Simulation summary

Q: What does HSE give for weberite-type La3NbO7 (Pnma)?
A: The theoretical least direct gap is 4.62 eV, the theoretical band gap with spin-orbit coupling is 4.61 eV, the density is 6.21 g/cm³ and the energy above competing phases is -30 meV/atom.
As measured, La3NbO7 (phase not stated) has a band gap of 3.9 eV (powder).